Calculated properties

Formula & Case & Theory & Remark & Log10 of the uptake rate on Ru(0001) over that on SiOCH (250 °C) & Log10 of the uptake rate on Ru(0001) over that on SiOCH (350 °C) \\
\hline
clean Ru(0001) vs. methylated amorphous SiO$_{2}$ as a proxy for SiOCH, with Si-CH$_{3}$ and OH densities of 2.8 and 1.4 nm⁻² & initial uptake of bis(ethylcyclopentadienyl)ruthenium after the inhibitor hexamethyldisilazane (100 Pa; a layer with a one-molecule gap in each cell wherever it stays, which leaves SiOCH with none), under 10 Pa of precursor & transition-state theory on r2SCAN+rVV10 (no better than guessing on published processes) & this method missed its lab check on sticking probabilities; first steps on ideal surfaces, not a film's selectivity; one patch of a glass that a learned potential made; the slab may have a lower form; this approach missed its lab check on selectivity; uptake on Ru(0001) may be too high; uptake on SiOCH may be too high & 18.6 & 15.6 \\